In experiments on GeS (orthorhombic, Pnma), the formation enthalpy is -69 kJ/mol, or -0.358 eV/atom. Calculations on germanium monosulfide (GeS) (#216) with rev-vdW-DF2 yield a formation energy from the elements of -0.04 eV/atom.
With PBEsol+D3, we obtain for Cu2SnAs2 (#122) a formation energy from the elements of 0.16 eV/atom.
Calculations on Ti2TaAl (#123) with PET-OMat-S (machine-learned potential) yield a formation energy from the elements of -0.22 eV/atom.
Calculations on Zr3Hf5Si8 (#6) with PBEsol yield a formation energy from the elements of -0.95 eV/atom.
With r2SCAN+rVV10, we obtain for MnAl6Ge2 (P-62m) a formation energy from the elements of 0.01 eV/atom.
With HSE06, we obtain for Ni2AuIn4 (#166) a formation energy from the elements of -0.17 eV/atom.
Calculations on PdAgBr6 (#12) with r2SCAN+rVV10 (remark: doubtful: it includes the strain energy of another functional's geometry) yield a formation energy from the elements of -0.48 eV/atom.
Calculations on K3Na6SbAs2O12 (#23) with PBEsol yield a formation energy from the elements of -1.72 eV/atom.
With WC, we obtain for silver aluminium sulfide (AgAlS2) (#166) (remark: doubtful: it includes the strain energy of another functional's geometry) a formation energy from the elements of -0.79 eV/atom.
With HSE06, we obtain for MgZrRuRh (#111) (remark: doubtful: it includes the strain energy of another functional's geometry) a formation energy from the elements of -0.73 eV/atom.
Calculations on HfZrAg8 (#12) with LDA (remark: doubtful: it includes the strain energy of another functional's geometry) yield a formation energy from the elements of -0.05 eV/atom.
Calculations on C7H5Cl2NO2 (#2) with rVV10 yield a formation energy from the elements of -0.27 eV/atom.
With WC, we obtain for TiWAl6 (#12) (remark: doubtful: it includes the strain energy of another functional's geometry) a formation energy from the elements of -0.29 eV/atom.
With PBEsol, we obtain for Hf3TiP4 (#187) (ordering with P-6m2 symmetry, 50% of pairs unlike) a formation energy from the elements of -1.35 eV/atom.
Calculations on UPdAs2 (P4/nmm) with MACE-MPA-0 (machine-learned potential) yield a formation energy from the elements of -0.65 eV/atom.
With SevenNet-0 (machine-learned potential), we obtain for NiGe3S4 (#47) a formation energy from the elements of -0.10 eV/atom.
With rVV10, we obtain for Y3Si (R-3m) (remark: doubtful: it includes the strain energy of another functional's geometry) a formation energy from the elements of -0.11 eV/atom.
With LDA, we obtain for Cd3SbI3 (Pm) (remark: doubtful: it includes the strain energy of another functional's geometry) a formation energy from the elements of -0.51 eV/atom.
Calculations on Nb2Sn3S3Se7 (#156) with PET-OMat-S (machine-learned potential) (remark: doubtful: it includes the strain energy of another functional's geometry) yield a formation energy from the elements of -0.50 eV/atom.
Calculations on IrCo3CuAl3 (#99) with r2SCAN+rVV10 (remark: doubtful: it includes the strain energy of another functional's geometry) yield a formation energy from the elements of -0.33 eV/atom.
With PBEsol, we obtain for TiTaW3 (#42) a formation energy from the elements of -0.04 eV/atom.
With PBEsol, we obtain for AuPd5Sn6 (#164) a formation energy from the elements of -0.50 eV/atom.
With PET-OMAD-S (machine-learned potential), we obtain for BaYNaTe3 (Cmcm) a formation energy from the elements of -1.36 eV/atom.
With PBEsol, we obtain for MgPbHg2Te4 (#121) a formation energy from the elements of -0.27 eV/atom.